r2SCAN+rVV10 predicts that monoclinic P21/c ZrO₂ with 18.8% cation-site Sc doping and 4.69% of O sites vacant for charge compensation (cell and ions relaxed to zero stress, single Zr₂₆Sc₆O₆₁ SQS cell) has an effective coordination number of Sc of 6.0, a mean bond length of Sc of 2.121 Å, an effective coordination number of Zr of 6.5, a mean bond length of Zr of 2.133 Å, an effective coordination number of O of 3.4 and a mean bond length of O of 2.131 Å.
PBEsol gives the band of the rock of NH2 bonded to Si (mixed with the rock of CH3 bonded to Si; 2 modes per cell) at the reacting site after the step N-H* + SiMe3(NMe2) → N-SiMe3* + HNMe2 on dimerized Si(100)-(2×1) slab with one Si–NH₂ and one Si–H bond per dimer (all Si–NH₂ on the same side of the row) (cell area 1.2 nm²) (remark: the product may have lower forms) a harmonic wavenumber (intensity-weighted mean) of 833 cm-1.
rev-vdW-DF2 gives the reaction (Cp)* → cyclo[CCHCHCHCH]* + H* on Ni(111) a C-H distance in the transition state (breaking bond) of 1.89 Å, a magnitude of the transition state's imaginary frequency (rigid slab) of 722 cm-1, a net Bader charge on the adsorbate in the transition state of -0.47 e and a zero-point correction to the forward barrier of -0.18 eV.
rev-vdW-DF2//r2SCAN+rVV10 predicts that the reaction MoO2Cl2 → MoOCl2* + O* (dissociative adsorption) on uncovered Ir(111) surface (1.02 nm² surface cell) (remark: not checked against measurements) has an adsorption energy before reaction (negative if bound) of -1.01 eV, a reaction energy (from the separated reactants to the product) of -1.03 eV and a reaction energy (from the separated reactants to the product, at the best site found) of -1.09 eV.
HSE06 on r2SCAN geometries predicts that an In atom (neighbours O at 2.07, 2.14, 2.16, 2.17 and 2.22 Å; nearest metal Zn at 2.86 Å; 2.66 Å from the defect) at interstitial H (charge +1; as a hydroxyl; nearest metals Zn at 2.4 Å, Zn at 2.6 Å, Zn at 2.6 Å, In at 2.7 Å and In at 2.8 Å) in a-InZnO (In:Zn = 1:2) (remark: such values missed their lab check, which had only other elements; a learned potential made the glass) has a quadrupole coupling C_Q of ¹¹⁵In of 169 MHz and a field-gradient asymmetry η of 0.73.
rev-vdW-DF2 gives the decomposition CH₂CNH* → CH₂CN* + H* over Si-terminated IrSi(011), indexed with b < a < c (remark: this method missed its lab check) an activation barrier from the adsorbed reactant of 1.52 eV and an energy of the transition state relative to the gas-phase reactant of -1.00 eV.
LDA gives wurtzite GaN doped with Zn on 6.25% of cation sites and charge-compensated by vacancies on 2.08% of the N sites (cell and ions relaxed to zero stress, single Ga₄₅Zn₃N₄₇ SQS cell) (remark: not checked against measurements) a longitudinal sound speed along c at open circuit of 7.89 km/s.
r2SCAN ΔSCF on HSE06 geometries predicts that an In atom (bonded to 4 O at 1.95 to 2.20 Å; 3.1 Å from the defect's centre; 0.7 Å into the amorphous SiO2 from the interface) at an O vacancy with added H (charge +3; 1.2 Å into the amorphous InGaZnO4 from the interface) in a stack of amorphous SiO₂/amorphous InGaZnO₄ heterostructure (remark: atoms' shifts narrowly missed their lab check; one small model of the interface; includes a wider rearrangement of the stack; atoms move off their sites; the passivant doesn't stay bonded at the defect; a final state kept from drawing electrons into an empty level) has a core-level In 3d binding-energy shift (relative to the same atom without the defect) of 1.52 eV.
LDA gives a 5 ML film of WSe₂ with layer sequence (AbA)(BcB)(CaC)(AbA)(BcB) (sites labeled bottom to top, uppercase for anions and lowercase for cations) (remark: not checked against measurements) a mean electrostatic potential at layer 2's atoms minus layer 1's (from the bottom) of -52.2 mV, a mean electrostatic potential at layer 3's atoms minus layer 2's (from the bottom) of -65.8 mV, a mean electrostatic potential at layer 4's atoms minus layer 3's (from the bottom) of -65.6 mV and a mean electrostatic potential at layer 5's atoms minus layer 4's (from the bottom) of -78.1 mV.
PBEsol on r2SCAN+rVV10 geometries predicts that a free-standing HfO₂ slab (parent phase: monoclinic P21/c, orientation: (110), cation layers: 8) (2 F in place of one O, substitution density 3 per 38 Å² on each surface) (remark: not checked against measurements) has a surface energy (mean of both faces, relative to the crystal and free HF and H2O at 0 K) of -0.62 J/m2, an energy relative to the bulk monoclinic (P21/c) phase and free HF and H2O at 0 K of -182.8 meV per cation, an energy change from the bare film (per O replaced by 2 F, taking up HF and giving off H2O, negative if favorable) of -1.693 eV and a magnitude of the difference between its faces' vacuum levels of 0.00 eV.
PBEsol predicts that rutile TiO2 with 2 Al for Ti and 1 O vacancy in 16 formula units (lowest arrangement found, (100) film clamped to the lattice of RuO2, space group P1, the ideal rutile cell's axes, single domain at 0 K and fixed strain) (remark: the same calculation in r2SCAN+rVV10 missed its lab check; the rutile cell can't hold a distortion that may lower it; the cell is polar, so this may be a frozen ferroelectric's response; undoped rutile TiO2 comes out much too soft) has a permittivity between fields of ±1 MV/cm (normal to the film) of 71.6, a polarization induced by 1 MV/cm (normal to the film, in the stiffer sense) of 6.02 μC/cm² and an energy density stored at 1 MV/cm (normal to the film, in the stiffer sense) of 2.93 J/cm³.
transition-state theory on ωB97M(2)//PBE0-D3(BJ) predicts that the gas-phase reaction GeH3(CF3) → GeH2 + CHF3 (remark: not checked against measurements) has a log10 of the high-pressure rate constant in s⁻¹ (200 °C) of -15.8, a log10 of the high-pressure rate constant in s⁻¹ (300 °C) of -10.6 and a log10 of the high-pressure rate constant in s⁻¹ (400 °C) of -7.0.
PBEsol ΔSCF on r2SCAN+rVV10 geometries gives a surface Co atom (bonded to 6 Si, and to C of the adsorbate; 0.1 Å below the adsorbate-free surface's top heavy atom) beside intact adsorbed CoCp(CO)2 on clean Si-Co-Si trilayer-terminated CoSi₂(111) (0.91 nm⁻² coverage) (remark: its lab check passed, but had no case like this; partly dissociated, with a bond stretched by over 18%) a core-level Co 2p3/2 binding-energy shift (relative to the substrate's own line) of 0.28 eV.
r2SCAN-D4//ωB97X-D3(BJ) gives the removal of one fluorine atom from an isolated C₄F₁₀ molecule to leave CF₃CFCF₂CF₃ (parent molecule: decafluorobutane) (remark: not checked against measurements) a bond dissociation energy at 0 K of 4.74 eV.
r2SCAN+rVV10 with HSE06 band edges predicts that interstitial Au in zinc-blende InAs in F-43m (in the growth that favours it most, with chemical potentials relative to the elements of 0 eV for Au) (remark: a lower state may be missing; not checked against measurements) has a formation energy with Fermi level at valence band top (charge +1) of 1.07 eV and a formation energy with Fermi level in mid gap of 1.28 eV.
transition-state theory on rev-vdW-DF2//r2SCAN+rVV10 (no better than guessing on published processes) gives the initial uptake of isopropoxodimethylaluminium after the inhibitor acetic acid (100 Pa; a layer with a one-molecule gap in each cell wherever it stays) on bare Cu(111) surface relative to amorphous Al₂O₃ with 7.2 OH nm⁻² (precursor supplied at 10 Pa) (remark: this method missed its lab check on sticking probabilities; first steps on ideal surfaces, not a film's selectivity; one patch of a glass that a learned potential made; the limits are for a further step that takes 1 s or no time; the slab has a lower form; this approach missed its lab check on selectivity; uptake on Al2O3 may be too low; uptake on Cu(111) may be too low) a lower limit of log10 of the uptake rate on Cu(111) over that on Al2O3 (350 °C) of 8.1 and a upper limit of log10 of the uptake rate on Cu(111) over that on Al2O3 (350 °C) of 9.7.
ωB97M-V/C-PCM//B3LYP-D4 predicts that the Si-C bond-breaking step in wet etching of low-k SiCOH (modeled by the Si(OSiH₃)₃-CH₃ cluster) by HF in water (3 additional explicit water molecules, 1 M etchant, direct pathway without adduct formation) (remark: this method missed its lab check) has a Gibbs energy of the reactant complex relative to the separated reactants (25 °C) of 35.8 kJ/mol, a Gibbs energy of the transition state relative to the separated reactants (Si-F forms, Si-C breaks and 4 H transfers, 25 °C) of 182.0 kJ/mol and a Gibbs energy of the product complex relative to the separated reactants (25 °C) of -70.9 kJ/mol.
ωB97M(2)//PBE0-D3(BJ) gives the gas-phase reaction Rh(allyl)(CO)2 → Rh(CO)2 + allyl (remark: not checked against measurements) a bond dissociation enthalpy at 298 K of 352.8 kJ/mol.
r²SCAN predicts that diffusion of the Al vacancy in bulk CsCl-type IrAl (remark: not checked against measurements) has a migration barrier of 2.51 eV.
rev-vdW-DF2 on r2SCAN+rVV10 geometries predicts that one Ag atom on free-standing graphene with a six-atom hole (one ring) whose 6 rim atoms each carry one H (remark: the same calculation in r2SCAN+rVV10 missed its lab check) has a binding energy (at its deepest site, against the free atom, positive if bound) of 0.31 eV, an energy relative to the free atom (at the transition state for passing through) of 1.01 eV, an energy relative to an adatom on the pristine sheet (at its deepest site) of -0.14 eV and an energy relative to an adatom on the pristine sheet (at the transition state for passing through) of 1.18 eV.
PBEsol on HSE06 geometries gives the fluorine-vacancy pair (Fᵢ–Vac(Si)) in 4H-silicon carbide (4H polytype, charge -1, spin 1, on the hexagonal site of Si, about Cs symmetry, nucleus: F with 1 C at 1.43 Å, part of the defect, 2.41 Å from the atom with the most spin) (remark: in a test radical the isotropic part was over 25% off the all-electron value) an isotropic ¹⁹F hyperfine coupling a of -46.2 MHz and an axial ¹⁹F hyperfine coupling b (A∥ = a + 2b) of -37.4 MHz.
r2SCAN+rVV10 predicts that V_Se + V_Se (adjacent, same plane) in freestanding 1L MoSe₂ (2H phase) has a most stable charge with Fermi level in mid gap of 0.00 e.
r²SCAN gives wurtzite Al₀.₇₅Sc₀.₂₅N carrying Si on the cation sublattice at 8.33% site occupancy and C on the anion sublattice at 8.33% site occupancy (cell and ions relaxed to zero stress, single Al₃₂Sc₁₂Si₄C₄N₄₄ SQS cell) (remark: the same calculation in HSE06 missed its lab check) a theoretical band gap (counting any defect levels) of 2.85 eV.
HSE06 on r2SCAN geometries gives a Zn atom (bonded to 4 O at 1.88 to 2.02 Å) in amorphous In-Ga-Zn-O (In:Ga:Zn = 2:1:1) (pristine, quenched model 3) (remark: such values missed their lab check; a learned potential made the glass) a quadrupole coupling C_Q of ⁶⁷Zn of 21.6 MHz.